Task: estimate the DFT-r2SCAN result for Ni6AlSi (P4/mmm).
Answer: ΔE_f -0.39 eV/atom